scalar-relativistic r²SCAN gives an isolated pair of neutral Nb and Ag atoms (lowest electronic state found, relative to the separate atoms) (remark: not checked against measurements) an interaction energy (1.3 Å apart) of 53.02 eV, an interaction energy (1.4 Å apart) of 34.43 eV, an interaction energy (1.5 Å apart) of 22.28 eV, an interaction energy (1.6 Å apart) of 14.27 eV, an interaction energy (1.8 Å apart) of 5.426 eV and an interaction energy (2 Å apart) of 1.404 eV.
PBE0-D3(BJ) on r²SCAN+rVV10 geometries gives the reaction Si-O + HF → Si-F + H-O of one molecule with one Si-O bond in organosilicate glass (SiCOH) with 25% of its bridges as Si-CH2-Si (Si32C16O48H32 model) (attack on Si bonded to 3 O and 1 C, cleaving one 1.63 Å bond to O that bridges 2 Si at 138°, site chosen for low TS energy) (remark: the glass is a bond-switching model; the highest of 2 saddles) a calculated gap of the cell at Γ (at the transition state) of 7.16 eV.
ωB97X-D3(BJ) predicts that gaseous RhMe⁻ (doublet, anion of: methylrhodium) has a Rh-C distance of 2.016 Å.
LAK on r²SCAN geometries predicts that a Ga atom (bonded to 4 O; 3.72 Å from the defect) at an O vacancy holding one H (charge +1; as H on metal; the missing O was bonded to 2 Ga and 1 Zn; nearest metals Ga at 1.8 Å, Zn at 2.2 Å, Ga at 2.8 Å, Ga at 3.1 Å and Ga at 3.3 Å) in amorphous Ga-Zn oxide (Ga:Zn = 2:1) (remark: such values missed their lab check; a learned potential made the glass; the sign means little, as η is near 1) has a quadrupole coupling C_Q of ⁷¹Ga of 21.2 MHz.
harmonic transition-state theory on RPBE//rev-vdW-DF2 gives SiCl2SiCl3* dissociation into SiCl3* and SiCl2* on the Ni/Si-terminated NiSi(111) surface (remark: an earlier saddle may be higher) a log10 of the forward rate constant in s⁻¹ (200 °C) of 2.7, a log10 of the forward rate constant in s⁻¹ (300 °C) of 4.3, a log10 of the forward rate constant in s⁻¹ (400 °C) of 5.5 and a log10 of the backward rate constant in s⁻¹ (300 °C, per site at unit coverages) of -2.4.
r²SCAN+rVV10 with HSE06 band edges predicts that Pd incorporated on the W sublattice in tungstenite (WS2) [#194] (remark: unreliable, as a larger cell changes the relaxation energy greatly) has a mean phonon energy (electron capture at charge 0) of 21 meV.
r²SCAN+rVV10 gives Rh adatom on free-standing 1L 1H-MoS2 with one top-face S atom exchanged for O (adsorption from the upper side, relaxed) a Bader charge of Rh of 0.38 e, a Hirshfeld moment of Rh of 0.90 μB, a net spin moment of 1 μB, a shortest Rh-O distance of 2.24 Å, a shortest Rh-S distance of 2.24 Å and a shortest Rh-Mo distance of 2.66 Å.
DFT (r2SCAN) predicts that the CsCl-type NiAl(110) / 4 atomic planes of bcc W(110) / CsCl-type NiAl(110) junction (stack listed bottom to top, 4:6:4 surface unit cells, maximum strain 2.9%, twist between close-packed rows of successive crystals 16° then 16°) (remark: an idealized interface) has a net Bader charge per area of the lower NiAl of 2.1 e/nm², a net Bader charge per area of the W of -4.2 e/nm² and a net Bader charge per area of the upper NiAl of 2.1 e/nm².
ωB97M-V//ωB97X-D3(BJ) gives gaseous RhF(NH2) (name: amidofluororhodium) (remark: a ground state's spin is unsure) an electronic energy of the doublet relative to the quartet of 0.11 eV.
ωB97M-V//r²SCAN+rVV10 predicts that the reaction AlBr2* + F* + HBr(g) → AlBr3* + HF(g) at a top Al atom (originally bonded to 5 F) on five-coordinate site of α-AlF3(01-12) (surface area of 1.92 nm² per cell) (remark: not checked against measurements; a state may be metastable) has a reaction energy of the ligand's uptake of 1.82 eV.
rev-vdW-DF2 predicts that *WF3 → *WF2 + *F on t-WSi2(112) (tetragonal phase, Si-terminated) (remark: this method missed its lab check; further bonds break past the saddle) has an activation barrier from the adsorbed reactant of 0.03 eV.
HSE06 on r²SCAN+rVV10 geometries predicts that planar-constrained hexagonal h-GaN with 8.33% of the cations replaced by La (film constrained in plane to the (0001) net of the wurtzite phase, equibiaxial strain +2%, alloy modeled by one Ga44La4N48 SQS) (remark: not checked against measurements) has an energy relative to the wurtzite film of 433.6 meV per formula unit.
HSE06-D3(BJ)//r²SCAN+rVV10 predicts that the reaction Zn(acac)* + F* + Hacac(g) → Zn(acac)2* + HF(g) at the added Zn atom (originally bonded to 5 F) on ZnF2(110) with one added ZnF2 unit (1.65 nm² cell) (remark: not checked against measurements) has a reaction energy of the ligand's uptake of -0.40 eV.
transition-state theory on r²SCAN+rVV10 predicts that the reaction O-H* + Ru(EtCp)2 → O-Ru(EtCp)* + EtCpH (Ru(EtCp)2 = bis(ethylcyclopentadienyl)ruthenium) at a full inhibitor layer of (3-aminopropyl)triethoxysilane (bound by APTES + H* → SiC7H18NO2* + C2H6O; 1.4 per nm²), less one molecule per cell, on amorphous SiO2 with 4.1×10¹⁴ OH/cm² (supercell area 1.45 nm², p_gas = 10 Pa) (remark: not checked against measurements; one patch of a glass that a learned potential made; the slab has a lower form; with estimated vibrations) has a Arrhenius activation energy of the reaction from the adsorbed state (250 °C) of 2.42 eV, a log10 of the prefactor of the reaction from the adsorbed state in s⁻¹ (250 °C) of 11.1, a log10 of the rate constant of the reaction from the adsorbed state in s⁻¹ (250 °C) of -12.2, a log10 of the reverse rate constant in s⁻¹ (250 °C) of 4.0, a Arrhenius activation energy of desorption of the gaseous product (250 °C) of 1.53 eV and a log10 of the prefactor of desorption of the gaseous product in s⁻¹ (250 °C) of 17.7.
transition-state theory on HSE06-D3(BJ)//r²SCAN+rVV10 gives the reaction N-H* + W(NtBu)2(NMe2)2 → N-W(NtBu)2(NMe2)* + HNMe2 (first ligand exchange) on (0001) surface of β-Si3N4 covered by 6.0 NH2 and 6.0 NH per nm² (A = 1.50 nm² per surface cell) (remark: r2SCAN+rVV10 missed its lab check on barriers) a log10 of the rate constant of crossing the barrier in s⁻¹ (from the adsorbed state, 100 °C) of 1.3, a log10 of the rate constant of crossing the barrier in s⁻¹ (from the adsorbed state, 200 °C) of 3.7, a log10 of the rate constant of crossing the barrier in s⁻¹ (from the adsorbed state, 300 °C) of 5.2 and a log10 of the rate constant of crossing the barrier in s⁻¹ (from the adsorbed state, 400 °C) of 6.3.
r²SCAN+rVV10 predicts that one Nb atom on free-standing monolayer h-BN with a single N vacancy (at the transition state for passing through) has a deformation energy of the sheet of 6.88 eV.
B2GP-PLYP-D3(BJ)//ωB97X-D3(BJ) gives the gas-phase dissociation Mo(NtBu)2Br → Mo(NtBu)2 + Br (remark: not checked against measurements; spin-contaminated; a ground state's spin is unsure) a bond dissociation energy at 0 K of 4.27 eV.
DFT (r2SCAN) gives a Zn atom (with a share of the trapped electrons; neighbours O at 1.93, 2.00 and 2.07 Å; nearest metal In at 2.54 Å; 1.54 Å from the defect) at an O vacancy (charge 0; the missing O was bonded to 1 In and 3 Zn; nearest metals In at 1.5 Å, Zn at 1.5 Å, Zn at 2.4 Å, Zn at 2.9 Å and In at 3.5 Å) in amorphous indium gallium zinc oxide with an atomic ratio of In:Ga:Zn = 5:1:6 (remark: such values missed their lab check; a learned potential made the glass; it may ionize in a larger cell) a quadrupole coupling C_Q of ⁶⁷Zn of 19.5 MHz and a field-gradient asymmetry η of 0.31.
r²SCAN+rVV10 gives acetylacetone (enol) adsorbed on a free monolayer of MoS2 (undissociated, 0.72 molecules/nm²) a shortest nonbonded distance from adsorbate H to surface S of 2.94 Å and a largest change in O-H bond length on adsorption of -0.010 Å.
DFT (r2SCAN) gives Mo on Ta's site at the coherent twin boundary on (112) in Ta [Im-3m] (after sliding sideways from the ideal structure) (remark: not checked against measurements) a segregation energy (on the site nearest the fault plane, negative if bound) of 0.265 eV and a segregation energy (on the lowest site near the fault, negative if bound) of -0.003 eV.
DFT (r2SCAN) gives an O atom (bonded to 3 In; 3.02 Å from the defect) at an O vacancy holding one H (charge +1; as H on metal; the missing O was bonded to 2 In and 1 Ga; nearest metals Ga at 2.0 Å, In at 2.4 Å, In at 2.7 Å, In at 3.1 Å and In at 3.3 Å) in amorphous indium gallium zinc oxide with an atomic ratio of In:Ga:Zn = 10:1:1 (remark: such values missed their lab check; a learned potential made the glass) a quadrupole coupling C_Q of ¹⁷O of 6.50 MHz and a field-gradient asymmetry η of 0.34.
ωB97M-V/SMD//B3LYP-D4 predicts that the aqueous cleavage of the Ge-Ge bond of GeH2(GeH3)-GeH3 (a cluster model of germanium) by HO2⁻ (keeping its O-O bond) (3 further explicit waters, etchant at 1 mol/L, direct path with no adduct) (remark: this method missed its lab check) has a Gibbs energy of the reactant complex relative to the separated reactants (25 °C) of 18.0 kJ/mol, a Gibbs energy of the intermediate relative to the separated reactants (with the bond broken and a new group on the center, 25 °C) of 88.0 kJ/mol, a Gibbs energy of the second transition state relative to the separated reactants (H transfer, 25 °C) of 105.6 kJ/mol and a Gibbs energy of the product complex relative to the separated reactants (25 °C) of 35.3 kJ/mol.
r²SCAN+rVV10//rev-vdW-DF2 predicts that NH3/HfSi(210) (Si termination, lattice parameters b < c < a) (remark: the same calculation in rev-vdW-DF2 missed its lab check on binding energies) has a harmonic free energy of adsorption at 10 Pa (200 °C) of -0.31 eV, a harmonic free energy of adsorption at 10 Pa (300 °C) of -0.10 eV and a harmonic free energy of adsorption at 10 Pa (400 °C) of 0.12 eV.
DFT (r2SCAN) predicts that hydrogen interstitial defect in a-In-Zn-O, In/Zn = 1/1 (remark: a learned potential made the glass; not checked against measurements; the RPA puts such levels lower in energy; some of its traps are shallow in r2SCAN, and may ionise in a larger cell) has a standard deviation over samples of the transition level (+1/-1, between each charge's most stable site) of 0.22 eV.